First-principles data

Compound	Symmetry	Case	Functional	Remark	Density of states within about 0.2 eV of the Fermi level [states/eV per atom]	Spin polarisation near the Fermi level [%]	Largest spin moment on one atom [μB]
intermetallic CoCu5Al4	C2/m, No. 12	-	r2SCAN	-	0.343	-25.99	1.663
intermetallic NbV4Fe5(110)	P4/mmm, No. 123	7.9 Å thick film	r2SCAN	doubtful	0.969	-15.04	2.722